Calculated properties

Task: estimate the WC result for TiSi3C4 (Amm2).
Answer: calculated smallest direct gap 1.609 eV

Q: What does HSEsol give for CsAuS3 (cesium gold sulfide) (C2/c)?
A: The calculated smallest direct gap is 3.007 eV and the hole mass (harmonic mean over directions) is 1.954 m_e.